First-principles data

Ni$_{3}$Sc$_{2}$Ca [P4/mmm]
functional: PBEsol
energy of formation: -0.34 eV per atom

HgZr$_{2}$Mg$_{2}$ [I4/mmm]
functional: r2SCAN
density of states within about 0.2 eV of the Fermi level: 0.851 states/eV per atom

In$_{2}$Sn$_{2}$Te$_{5}$ [P-3m1]
functional: rVV10
elastic constant C33: 42.79 GPa
elastic constant C44: 3.92 GPa
Poisson's ratio (Hill average): 0.401

TiSi$_{5}$Mo$_{2}$Ru$_{4}$ [I4/mmm]
functional: r2SCAN
density: 8.271 g/cm³
mean distance to the nearest neighbour: 2.546 Å
lattice constant a: 4.176 Å
lattice constant c: 18.07 Å
mean distance from Ti to its 8 nearest neighbours: 2.588 Å
mean distance from Si to its 8 nearest neighbours: 2.572 Å